Computed values

formula	symmetry	case	method	remark	γ_surf [J/m²]
YScPd2Ga2	P-3m1	(11-20) surface plane, 4.4-Å-thick slab	PET-OMAD-S (machine-learned potential)	-	1.5
TaMoN	P4/nmm	(110) surface plane, 4.3-Å-thick slab	HSE06	doubtful: it includes the strain energy of another functional's geometry	2.5
Ni2GaSi	P4/mmm	(110) surface plane, 3.9-Å-thick slab	MACE-MPA-0 (machine-learned potential)	-	1.1
Co2PtNi2	C2/m	(001) surface plane, 12.1-Å-thick slab	HSE06	doubtful: it includes the strain energy of another functional's geometry	1.6
bismuth indate	Pnma	(001) surface plane, 5.6-Å-thick slab	r2SCAN	-	0.6
pyrite-type platinum dinitride	-	(001) surface plane, 12.0-Å-thick slab	PET-MAD-S 1.6 (machine-learned potential)	-	2.2
BaSc2S3	P-3m1	(11-20) surface, 3.8 Å film	vdW-DF3-opt2	doubtful: it includes the strain energy of another functional's geometry	0.8
La2NiTiO6	R-3	(11-20) surface plane, 11.1-Å-thick slab	r2SCAN	not the ground state	1.2
SrLa4Ag5	P4/mmm	(110) surface plane, 8.0-Å-thick slab	HISS	doubtful: it includes the strain energy of another functional's geometry	0.8
PdAsS	P213	(001) surface, 11.8 Å film	MACE-MPA-0 (machine-learned potential)	-	0.5
Bi3AsS3	P21/m	(010) surface plane, 10.3-Å-thick slab	HSE06	-	0.5
strontium metatantalate	P-31m	(10-11) surface plane, 10.4-Å-thick slab	TM	doubtful: it includes the strain energy of another functional's geometry	0.8